Simulation summary

We ran DFT (r2SCAN) on the (10-14) surface plane of Fe8Al3 (space group R-3m, no. 166) and found that its surface energy is 2.20 J/m².
When the (310) surface of Nb5S4 (space group I4/m) is calculated with DFT (r2SCAN), the surface energy is 1.08 J/m².
When the (011) surface of MnP-type MoAs (space group Pnma) is calculated with DFT (r2SCAN), the surface energy is 1.38 J/m².
When the (10-13) surface of GaGeS3 (space group P-31m) is calculated with r2SCAN+rVV10, the surface energy is 0.26 J/m².
When the (310) surface plane of Pd3Pb2As (space group Cmc21, no. 36) is calculated with DFT (r2SCAN), the surface energy is 0.76 J/m².
When the (0001) surface plane of Nb6Ni6Zn (space group R-3m, no. 166) is calculated with DFT (r2SCAN), the surface energy is 2.09 J/m².
We ran DFT (LDA) on the (10-10) surface plane of yttrium hexacyanocobaltate (space group P63/mmc, no. 194) (spin-unpolarized) and found that its surface energy is 0.72 J/m².
When the (111) surface plane of antifluorite sodium oxide is calculated with DFT (r2SCAN), the surface energy is 0.42 J/m².
We ran DFT (r2SCAN) on the (001) surface plane of FeZn (space group P4/mmm, no. 123) and found that its surface energy is 1.96 J/m².
We ran r2SCAN+rVV10 on the (310) surface plane of copper(I) azide (space group I41/amd, no. 141) (remark: perhaps lowered by a distortion) and found that its surface energy is 0.16 J/m².
We ran DFT (r2SCAN) on the (21-30) surface of Al4GeC4 (space group P63mc) and found that its surface energy is 1.98 J/m².
When the (301) surface plane of Pr2HgSi2 (space group P4/mbm, no. 127) is calculated with DFT (r2SCAN), the surface energy is 1.03 J/m².
When the (111) surface plane of In2BiSe (space group P4/mmm, no. 123) is calculated with r2SCAN+rVV10, the surface energy is 0.46 J/m².
We ran DFT (r2SCAN) on the (111) surface plane of wallisite TlPbCuAs2S5 and found that its surface energy is 0.14 J/m².
When the (010) surface plane of InTe2 (space group Pnnm, no. 58) is calculated with r2SCAN+rVV10, the surface energy is 0.22 J/m².
We ran r2SCAN+rVV10 on the (0001) surface of Ni2Te (space group P-3m1) (no spin) and found that its surface energy is 0.24 J/m².
When the (110) surface plane of Ba2ZrSnO6 (space group Fm-3m, no. 225) is calculated with DFT (r2SCAN), the surface energy is 1.40 J/m².
We ran DFT (r2SCAN) on the (121) surface of La2Al4O9 (space group Pbam) and found that its surface energy is 1.18 J/m².
We ran DFT (r2SCAN) on the (114) surface of scheelite-type BaWO4 (space group I41/a) and found that its surface energy is 0.55 J/m².
When the (10-10) surface plane of Hf2GaN (space group P63/mmc, no. 194) is calculated with DFT (r2SCAN), the surface energy is 1.67 J/m².
When the (021) surface plane of BiPd3O6 (space group Cmmm, no. 65) is calculated with DFT (r2SCAN), the surface energy is 0.58 J/m².
When the (100) surface plane of Rh3Sn4 (space group Pnma, no. 62) is calculated with DFT (r2SCAN), the surface energy is 0.81 J/m².
When the (001) surface plane of LaSb3S6 (space group P21/m, no. 11) is calculated with DFT (r2SCAN), the surface energy is 0.13 J/m².
We ran DFT (r2SCAN) on the (001) surface plane of Pd15PtBi4 (space group P4/mmm, no. 123) and found that its surface energy is 1.06 J/m².